Computed values

| Crystal | Symmetry | Case | Method | Remark | Result |
|---|---|---|---|---|---|
| Sr2SiF8 | #12 | - | SCAN+rVV10 | - | calculated minimum direct band gap 7.460 eV |
| Rh2CuAl4 | P4/mmm | - | PBEsol | - | lowest zone-center optical phonon frequency (negative if imaginary) 109.2 cm-1; phonon-limited in-plane resistivity ρab at 300 K 12.88 μΩ-cm; phonon contribution to the c-axis resistivity at 300 K 15.51 μΩ-cm; e-ph coupling constant 0.540; electron mean free path (EMFP) at 300 K 7.154 nm |
| AlB2N3 | #44 | at a pressure of 10 GPa | PBEsol | - | calculated VBM–CBM gap 2.8 eV |
| CaAgSb | #186 | - | HSE06 | doubtful: it includes the strain energy of another functional's geometry | formation energy -0.8 eV atom⁻¹ |
| chalcopyrite CuGaTe2 | #122 | -3% [110] uniaxial strain | PBEsol | - | strain-induced change in total energy 5.825 meV atom⁻¹; uniaxial stress (+ tensile, − compressive) -2.347 GPa |
| L12 Pd3Sn | Pm-3m | +3% biaxial strain in the (110) plane | PBEsol | without LO-TO splitting | highest phonon wavenumber at q = 0 (without LO–TO splitting) 208 cm-1 |
| Cd4SbAsCl2 | #82 | - | PET-OMat-S (machine-learned potential) | without LO-TO splitting | highest phonon wavenumber at q = 0 (without LO–TO splitting) 219 cm-1 |
| HfZrS3Se | #8 | - | rVV10 | without LO-TO splitting | highest phonon wavenumber at q = 0 (without LO–TO splitting) 304 cm-1 |
| VPdSb | #216 | at a pressure of 2.5 GPa | r2SCAN | doubtful: the result may have an error that comes from the set-up or the analysis | lowest zone-center optical phonon frequency (negative if imaginary) -175.1 cm-1 |
| Nb2Pd | Fmmm | +0.5% biaxial strain in the (100) plane | HSE12s | doubtful: differences from other cells or methods may come from unequal k-meshes, smearings or other settings; without LO-TO splitting | highest phonon wavenumber at q = 0 (without LO–TO splitting) 234 cm-1 |
| Mo2PtRh | Pmm2 | - | LDA | - | cell volume per atom 14 Å³/atom |
| BaY2O4 | Fd-3m | +0.75% biaxial strain in the (110) plane | r2SCAN | - | crystallographic density Dx 5.065 g/cm³; nearest-neighbor distance averaged over all atoms 2.336 Å; smallest first-neighbour distance of oxygen 2.302 Å; maximum first-shell O–neighbour separation r_max 2.523 Å; strain perpendicular to the (110) plane -0.746 % |
| RbCaSbI6 | #149 | - | r2SCAN | - | cell volume per atom 49 Å³/atom |
| LuZnGa5 | P4/mmm | - | HISS | - | cell volume per atom 18 Å³/atom |
| BaWF6 | #225 | under uniaxial strain of +2% in the [001] direction, other dimensions fixed | optB88-vdW | doubtful: the average over energy may be far from the value at the Fermi level itself, and can even change the other way | D(E) averaged from about 0.2 eV below to about 0.2 eV above EF 1.953 states/eV per atom |
| CdHgZn2Se4 | P-42m | - | HSE06 | - | crystallographic density Dx 6.056 g/cm³; nearest-neighbor distance averaged over all atoms 2.529 Å; length of lattice vector a 5.901 Å; c lattice constant 5.981 Å; average distance from the Se site to its 4 nearest neighbors 2.569 Å |